When beryllium telluride in F4̄3m, #216 (temperature: 300, mass of: Be, mass: 24.3) is calculated with Boltzmann equation in the hybrid HSE06, with Be's mass set to 24.3, the direction-averaged lattice thermal conductivity κ_lat at 300 K from the HSE06 phonon BTE with one element's atomic mass altered is 86.46 W m-1 K-1, the largest principal value of the HSE06 BTE lattice thermal conductivity tensor at 300 K after mass substitution on one element is 86.46 W m-1 K-1, the smallest eigenvalue of κ_lat (HSE06, phonon BTE, T = 300 K, one element's mass altered) is 86.46 W m-1 K-1, the lattice thermal conductivity anisotropy ratio κ_max/κ_min at 300 K (BTE, HSE06, one element's mass changed) is 1.00, the isotopically pure κ_lat at 300 K (orientational average, phonon BTE, HSE06, mass substitution on one element) is 144.20 W m-1 K-1 and the average phonon linewidth-to-frequency ratio at 300 K from the HSE06 Boltzmann transport equation with the mass of one element altered is 0.20 %. We ran Boltzmann equation in the hybrid HSE06, with Ca's mass set to 6.9 on CaVO2 in R-3m (temperature: 300, mass of: Ca, mass: 6.9) (remark: without scattering by spins) and found that its direction-averaged lattice thermal conductivity κ_lat at 300 K from the HSE06 phonon BTE with one element's atomic mass altered is 27.82 W m-1 K-1, its largest principal value of the HSE06 BTE lattice thermal conductivity tensor at 300 K after mass substitution on one element is 29.65 W m-1 K-1, its smallest eigenvalue of κ_lat (HSE06, phonon BTE, T = 300 K, one element's mass altered) is 24.15 W m-1 K-1, its lattice thermal conductivity anisotropy ratio κ_max/κ_min at 300 K (BTE, HSE06, one element's mass changed) is 1.23, its isotopically pure κ_lat at 300 K (orientational average, phonon BTE, HSE06, mass substitution on one element) is 27.91 W m-1 K-1 and its κ_lat(300 K) along the a axis from the BTE with HSE06 force constants and mass substitution on one element is 29.65 W m-1 K-1. When Zn₂SnGeN₄ in Pmn2₁, #31 (temperature: 300, mass of: Ge, mass: 28.1) is calculated with Boltzmann equation in the hybrid HSE06, with Ge's mass set to 28.1, the direction-averaged lattice thermal conductivity κ_lat at 300 K from the HSE06 phonon BTE with one element's atomic mass altered is 45.74 W m-1 K-1, the largest principal value of the HSE06 BTE lattice thermal conductivity tensor at 300 K after mass substitution on one element is 48.30 W m-1 K-1, the smallest eigenvalue of κ_lat (HSE06, phonon BTE, T = 300 K, one element's mass altered) is 41.84 W m-1 K-1, the lattice thermal conductivity anisotropy ratio κ_max/κ_min at 300 K (BTE, HSE06, one element's mass changed) is 1.15, the isotopically pure κ_lat at 300 K (orientational average, phonon BTE, HSE06, mass substitution on one element) is 49.60 W m-1 K-1 and the average phonon linewidth-to-frequency ratio at 300 K from the HSE06 Boltzmann transport equation with the mass of one element altered is 0.63 %. We ran Boltzmann equation in the hybrid HSE06, with Ca's mass set to 87.6 on Ca2Hf7O16 in R-3 (temperature: 300, mass of: Ca, mass: 87.6) and found that its direction-averaged lattice thermal conductivity κ_lat at 300 K from the HSE06 phonon BTE with one element's atomic mass altered is 4.28 W m-1 K-1, its largest principal value of the HSE06 BTE lattice thermal conductivity tensor at 300 K after mass substitution on one element is 4.37 W m-1 K-1, its smallest eigenvalue of κ_lat (HSE06, phonon BTE, T = 300 K, one element's mass altered) is 4.10 W m-1 K-1, its lattice thermal conductivity anisotropy ratio κ_max/κ_min at 300 K (BTE, HSE06, one element's mass changed) is 1.07, its isotopically pure κ_lat at 300 K (orientational average, phonon BTE, HSE06, mass substitution on one element) is 4.29 W m-1 K-1 and its average phonon linewidth-to-frequency ratio at 300 K from the HSE06 Boltzmann transport equation with the mass of one element altered is 2.98 %.